Simulation summary

## 2H-WSe2 (P63/mmc) with Te on 6.25% of the Se sites (2.0×10²¹ cm⁻³), bulk layered crystal, periodic array of neutral dopants, at the undoped r2SCAN+rVV10 lattice, no spin-orbit coupling
LAK on r2SCAN+rVV10 geometries results
remark: not checked against measurements
change in VBM energy due to doping, with the host atom cores as reference: 0.015 eV
VBM spectral weight: 98 %
Te share of the VB edge: 1.4 %
shift of the conduction band minimum on doping, referenced to the host atomic cores: -0.028 eV
fraction of spectral weight preserved at the conduction band edge: 98 %
atom-projected weight of Te at the conduction band edge E$_C$: 4.2 %

## beryllium-doped germanium (Fd-3m) with a substitutional dopant concentration of 3.4×10²⁰ cm⁻³ (0.781 at.%), periodic dopants in charge state q = 0, undoped lattice parameters from r2SCAN, w/o SOC, CB edge taken as E$_c$(L)
TASK on r2SCAN geometries results
remark: not checked against measurements
change in VBM energy due to doping, with the host atom cores as reference: 0.091 eV
VBM spectral weight: 97 %
Be share of the VB edge: 1.1 %
shift of the conduction band minimum on doping, referenced to the host atomic cores: 0.047 eV
fraction of spectral weight preserved at the conduction band edge: 98 %
atom-projected weight of Be at the conduction band edge E$_C$: 0.2 %

## heavily Pb-doped 4H-SiC (P6_3mc) with 6.25% substitution on the C sublattice (3.0×10²¹ cm⁻³), neutral impurity under periodic boundary conditions, hexagonal-layer site surrounded by 4 Si, site-symmetry group 3m, cell held at the undoped r2SCAN lattice, without spin-orbit coupling
LAK on r2SCAN geometries results
remark: not checked against measurements; the structure may be peculiar to so small a cell; another form is close in energy, and other methods may prefer it; the doped cell is a semimetal
change in VBM energy due to doping, with the host atom cores as reference: -0.343 eV
VBM spectral weight: 70 %
Pb share of the VB edge: 0.4 %

## anatase TiO$_2$ (I41/amd) doped with Zr on 3.12% of the Ti sites (9.1×10²⁰ cm⁻³), neutral dopants in a periodic supercell, undoped r2SCAN lattice parameters, without SOC
TASK on r2SCAN geometries results
remark: not checked against measurements
change in VBM energy due to doping, with the host atom cores as reference: -0.011 eV
VBM spectral weight: 99 %
Zr share of the VB edge: 0.1 %
shift of the conduction band minimum on doping, referenced to the host atomic cores: 0.026 eV
fraction of spectral weight preserved at the conduction band edge: 97 %
atom-projected weight of Zr at the conduction band edge E$_C$: 0.5 %

## Si3Ge (P-4m2) with Ti on 6.25% of the Ge sites (7.5×10²⁰ cm⁻³), ordered alloy, periodic array of neutral dopants, at the undoped r2SCAN lattice, no spin-orbit coupling
r2SCAN meta-GGA results
remark: not checked against measurements
change in VBM energy due to doping, with the host atom cores as reference: -0.129 eV
VBM spectral weight: 87 %
Ti share of the VB edge: 13 %

## MgZnO$_2$ (Pmc21) with 6.25% of the Mg sites occupied by Ga (1.3×10²¹ cm⁻³), ordered alloy phase, periodic dopants in the neutral charge state, undoped r2SCAN lattice vectors, spin-orbit effects omitted
r2SCAN meta-GGA results
remark: not checked against measurements
change in VBM energy due to doping, with the host atom cores as reference: -0.042 eV
VBM spectral weight: 97 %
Ga share of the VB edge: 0.2 %
shift of the conduction band minimum on doping, referenced to the host atomic cores: -0.173 eV
fraction of spectral weight preserved at the conduction band edge: 97 %
atom-projected weight of Ga at the conduction band edge E$_C$: 3.8 %

## GaN (P63mc) with Bi on 1.39% of the N sites (6.1×10²⁰ cm⁻³), periodic array of neutral dopants, at the undoped r2SCAN lattice, no spin-orbit coupling
TASK on r2SCAN geometries results
remark: not checked against measurements
change in VBM energy due to doping, with the host atom cores as reference: -0.096 eV
VBM spectral weight: 86 %
Bi share of the VB edge: 0.9 %
shift of the conduction band minimum on doping, referenced to the host atomic cores: 0.003 eV
fraction of spectral weight preserved at the conduction band edge: 95 %
atom-projected weight of Bi at the conduction band edge E$_C$: 0.5 %

## tellurium-doped P6₃mc InN with 2.78% substitution on the nitrogen sublattice (8.9×10²⁰ dopant atoms/cm³), neutral dopants in a periodic supercell, undoped r2SCAN lattice parameters, without SOC
r2SCAN meta-GGA results
remark: not checked against measurements
change in VBM energy due to doping, with the host atom cores as reference: 0.016 eV
VBM spectral weight: 90 %
Te share of the VB edge: 6.7 %

## heavily H-doped In$_2$O$_3$ (Ia-3) with 1.04% substitution on the O sublattice (4.8×10²⁰ cm⁻³), neutral dopants in a periodic supercell, undoped r2SCAN lattice parameters, without SOC
r2SCAN meta-GGA results
remark: not checked against measurements
change in VBM energy due to doping, with the host atom cores as reference: -0.011 eV
VBM spectral weight: 97 %
H share of the VB edge: 0.0 %
shift of the conduction band minimum on doping, referenced to the host atomic cores: 0.106 eV
fraction of spectral weight preserved at the conduction band edge: 95 %
atom-projected weight of H at the conduction band edge E$_C$: 1.4 %

## In-site-doped InP (F-43m) with 3.1×10²⁰ Pb atoms per cm³ (1.56% of that sublattice), periodically arranged neutral impurities, cell dimensions from r2SCAN+rVV10 for the undoped crystal, no spin-orbit interaction
TASK on r2SCAN geometries results
remark: not checked against measurements
change in VBM energy due to doping, with the host atom cores as reference: -0.002 eV
VBM spectral weight: 100 %
Pb share of the VB edge: 0.3 %
difference in valence band edge energy between spin channels (minority minus majority): 0.015 eV

## 2H-MoS2 (P63/mmc) with I on 2.08% of the S sites (7.7×10²⁰ cm⁻³), bulk layered crystal, periodic array of neutral dopants, at the undoped r2SCAN+rVV10 lattice, no spin-orbit coupling
r2SCAN on r2SCAN+rVV10 geometries results
remark: not checked against measurements; its carriers are neither clearly free nor bound
change in VBM energy due to doping, with the host atom cores as reference: -0.012 eV
VBM spectral weight: 98 %
I share of the VB edge: 0.2 %
difference in valence band edge energy between spin channels (minority minus majority): 0.017 eV
shift of the conduction band minimum on doping, referenced to the host atomic cores: -0.088 eV
fraction of spectral weight preserved at the conduction band edge: 88 %

## Sn-substituted InAlP$_2$ (P-4m2, 12.5% of the Al sublattice, dopant concentration 1.4×10²¹ cm⁻³), ordered alloy phase, periodic dopants in the neutral charge state, undoped r2SCAN lattice vectors, spin-orbit effects omitted
HSE06 on r2SCAN geometries results
remark: not checked against measurements; its carriers are neither clearly free nor bound
change in VBM energy due to doping, with the host atom cores as reference: -0.045 eV
VBM spectral weight: 97 %
Sn share of the VB edge: 1.2 %
shift of the conduction band minimum on doping, referenced to the host atomic cores: -0.068 eV
fraction of spectral weight preserved at the conduction band edge: 98 %
atom-projected weight of Sn at the conduction band edge E$_C$: 5.3 %